## Ti4Ge3Si [P21/m], dilute As solute
DFT-r2SCAN results
remark: it replaces Ge
heat of solution at saturation: 0.65 eV
change of volume: 0.2 Å³ per solute atom

## Ti2Ge3Si [Pmma], dilute V solute
DFT-r2SCAN results
remark: it replaces Ti
heat of solution at saturation: 0.95 eV
change of volume: -3.3 Å³ per solute atom

## Zr3Te [No. 82], Sn as a dilute alloying solute
DFT-r2SCAN results
remark: it replaces Te
heat of solution at saturation: -0.02 eV
change of volume: 1.9 Å³ per solute atom

## Mg5Pd2 [No. 194], Cu as a dilute alloying solute
DFT-r2SCAN results
remark: it replaces Pd
heat of solution at saturation: 0.06 eV
change of volume: -2.4 Å³ per solute atom

## Zr2Si [I4/mcm], dilute Cu solute
DFT-r2SCAN results
remark: it replaces Si
heat of solution at saturation: 0.35 eV
change of volume: -0.2 Å³ per solute atom

## Cu2MnAl Heusler alloy [No. 225], Ir as a dilute alloying solute
DFT-r2SCAN results
remark: it replaces Cu
heat of solution at saturation: 0.65 eV
change of volume: 3.1 Å³ per solute atom
solute moment: 0.3 μB

## Mn3IrGe [No. 198], Y as a dilute alloying solute
DFT-r2SCAN results
remark: it replaces Mn
heat of solution at saturation: 1.91 eV
change of volume: 11.3 Å³ per solute atom
solute moment: -0.1 μB

## Pt3Si [Pnma], dilute Ba solute
DFT-r2SCAN results
remark: it replaces Si
heat of solution at saturation: 5.06 eV
change of volume: 20.0 Å³ per solute atom

## Nb4CuSi [No. 124], P as a dilute alloying solute
DFT-r2SCAN results
remark: it replaces Cu
heat of solution at saturation: -0.59 eV
change of volume: -1.1 Å³ per solute atom

## hexagonal Sb2Te, As as a dilute alloying solute
r2SCAN+rVV10 results
remark: it replaces Te
heat of solution at saturation: -0.06 eV
change of volume: -12.1 Å³ per solute atom

## Heusler MgNi2Sn, Rh as a dilute alloying solute
DFT-r2SCAN results
remark: it replaces Ni
heat of solution at saturation: 0.12 eV
change of volume: 3.3 Å³ per solute atom

## famatinite (Cu3SbS4), Nb as a dilute alloying solute
DFT-r2SCAN results
remark: it replaces Sb
heat of solution at saturation: 0.35 eV
change of volume: -6.6 Å³ per solute atom